DFT results

- Pb(C4H5O6)(H2O)4⁺ (aq), roughly square pyramidal, singlet, ligand bound by 1 carboxyl O, protonated at alcohol O ×2 and carboxyl O; ligand, in any protonation state: L-tartrate: B3LYP-D4/C-PCM with no outer waters bond length from Pb to the ligand's carboxyl O 2.495 Å, shortest bond length from Pb to water 2.545 Å, longest bond length from Pb to water 2.685 Å